{"formula": "Al2B2P3N", "sg": "P-6m2", "xc": "rVV10", "cell volume per atom [Å3/atom]": 18.9}
{"formula": "Bi₂SSe₂", "sg": "R3̄m, rhombohedral", "case": "isolated sheet, 2 layers", "xc": "MACE-MPA-0+D3(BJ) (machine-learned potential)", "cleavage energy [J m⁻²]": 0.37}
{"formula": "Sc4AlN5", "sg": "C2/m", "case": "(100) surface, 4.5 Å film", "xc": "DFT-PBEsol", "γ_surf [J m⁻²]": 3.64}
{"formula": "indium gallium nitride (InGa₂N₃)", "sg": "P6₃mc, hexagonal", "case": "titanium-on-indium substitution, 1 in 6", "xc": "DFT-PBEsol", "ΔE_sub [eV]": -2.81}
{"formula": "hexagonal perovskite RbNiCl₃", "case": "neutral vacancy on the chlorine sublattice, 30-atom cell, from the pure elements", "xc": "DFT-r2SCAN", "E_form [eV]": 2.59}
{"formula": "FeAsS", "sg": "P21/c", "case": "(001) surface, 7.9 Å film", "xc": "DFT-PBEsol", "remark": "doubtful", "γ_surf [J m⁻²]": 1.34}
{"formula": "CoAl₂ intermetallic", "sg": "P3̄m1, trigonal", "case": "(112̄0) face, 5.5 Å film", "xc": "DFT-PBEsol", "total magnetic moment per atom [Bohr magnetons per atom]": 0.29}
{"formula": "HfSn3O8", "sg": "I-42m", "xc": "DFT-PBE", "maximum zone-centre vibrational frequency of the computational cell [cm⁻¹]": 697.1}
{"formula": "Bi₃Te₂Se", "sg": "P3m1, trigonal", "case": "neutral vacancy on the bismuth sublattice (site 4 of 6), 36-atom cell, from the pure elements", "xc": "PBEsol+D3", "remark": "doubtful: it includes the strain energy of another functional's geometry", "E_form [eV]": 2.38}
{"formula": "PtNi₂ intermetallic", "sg": "P3̄m1, trigonal", "case": "(101̄1) face, 6.4 Å film", "xc": "EAM (force field)", "γ_surf [J m⁻²]": 2.37}
{"formula": "Cu2GaAlO4", "sg": "P-3m1", "case": "(10-10) surface, 5.0 Å film", "xc": "DFT (LDA)", "conduction band minimum below the vacuum level [eV]": 4.31}
{"formula": "Mg₃CdSSeTe₂", "sg": "Pmm2, orthorhombic", "xc": "DFT-PBEsol", "bulk modulus K [GPa]": 44}
{"formula": "ordered AlTe₀.₅Se₀.₅", "sg": "P3m1, trigonal", "case": "iodine-on-tellurium substitution (site 1 of 2), 1 in 8", "xc": "rev-vdW-DF2", "remark": "doubtful: the moment doesn't fit the electron count, so bands are partly filled on this k-mesh", "total spin moment ms of the cell [Bohr magnetons]": 0.778, "maximum local spin moment [Bohr magnetons]": 0.041}
{"formula": "V₂CO", "sg": "R3̄m, rhombohedral", "xc": "DFT (LDA)", "bulk modulus K [GPa]": 292}
{"formula": "In2GaAs2Sb", "sg": "Imm2", "xc": "DFT-PBEsol", "cell volume per atom [Å3/atom]": 28.3}
{"formula": "SnBiSbTe4", "sg": "C2/m", "xc": "DFT-r2SCAN", "E_form [eV per atom]": -0.06}
{"formula": "1T-TiSe₂", "sg": "P3̄m1, trigonal", "case": "zirconium-on-titanium substitution, 1 in 9", "xc": "optB88-vdW", "average DOS within approximately ±0.4 eV of the Fermi level [states/eV per atom]": 0.339}
{"formula": "tungsten ruthenium oxide (WRuO₄)", "sg": "Cmmm, orthorhombic", "case": "(100) face, 6.8 Å film", "xc": "DFT-PBE", "γ_surf [J m⁻²]": 1.06}
{"formula": "w-BN", "sg": "P6₃mc, hexagonal", "case": "neutral oxygen interstitial, 36-atom cell", "xc": "DFT-PBEsol", "maximum host-atom displacement Δr_max [angstrom]": 0.613}
{"formula": "gallium aluminum sulfide (GaAlS₃)", "sg": "C2/m, monoclinic", "case": "(010) face, 7.2 Å film", "xc": "DFT-PBEsol", "γ_surf [J m⁻²]": 0.24}
{"formula": "CuPt-ordered GaAs₀.₅Sb₀.₅", "sg": "R3m, rhombohedral", "xc": "DFT (LDA)", "remark": "doubtful: it includes the strain energy of another functional's geometry", "E_form [eV per atom]": -0.18}
{"formula": "PdSe2", "sg": "Pa-3", "case": "(001) surface, 9.4 Å film", "xc": "DFT-PBEsol", "average DOS within approximately ±0.2 eV of the Fermi level [states/eV per atom]": 0.408}
{"formula": "Li2TaNbO6", "sg": "R3", "xc": "MACE-MPA-0 (machine-learned potential)", "mixing energy relative to LiTaO₃ and LiNbO₃ in the R3c structure [meV/atom]": -5.429}
{"formula": "LuSc₃Au₄Sn₄ intermetallic", "sg": "P4̄3m, cubic", "xc": "PET-OMAD-S (machine-learned potential)", "cell volume per atom [Å3/atom]": 22.4}
{"formula": "bcc Fe", "xc": "optB88-vdW", "bulk modulus K [GPa]": 216, "expt.": "bulk modulus = 160 GPa (bcc)"}
{"formula": "ordered In₀.₅Ga₀.₅Sb", "sg": "P3m1, trigonal", "xc": "PET-OMat-S (machine-learned potential)", "lowest zone-centre optic mode frequency (negative when imaginary) [cm⁻¹]": 31.58}
{"formula": "YScN2", "sg": "C2/m", "xc": "DFT-PBEsol", "cell volume per atom [Å3/atom]": 12.8}
{"formula": "HfNbCN (110)", "sg": "P4/mmm, tetragonal", "case": "9.0 Å film", "xc": "DFT-PBE", "γ_surf [J m⁻²]": 1.44}
{"formula": "1T-HfS2", "sg": "P-3m1", "case": "N substituting for S, under +1.6% of biaxial strain in the (0001) plane, 1 in 18", "xc": "PBE+D3(BJ)", "a-axis length [angstrom]": 3.656, "lattice parameter c [angstrom]": 5.609, "average of the 3 shortest interatomic distances from the doping site [angstrom]": 2.050, "change in average atomic volume [%]": -2.006}
{"formula": "wurtzite ZnTe (112̄0)", "sg": "P6₃mc, hexagonal", "case": "6.4 Å film", "xc": "Stillinger-Weber (force field)", "γ_surf [J m⁻²]": 0.72, "expt.": "ZnTe (F-43m): surface energy = 0.56 J/m² ((110) face, fracture energy, fracture experiments)"}
{"formula": "CsCl-type IrGa (110)", "case": "4.3 Å film", "xc": "DFT-PBE", "work function [eV]": 4.90}
{"formula": "K4NaCl5", "sg": "I4/m", "case": "(001) surface, 12.3 Å film", "xc": "HSE06@PBE", "ionisation energy [eV]": 7.29}